First-principles data

RbCsMgBr3Cl (No. 44) by r2SCAN -> average distance from Br to the nearest atom 2.687 angstrom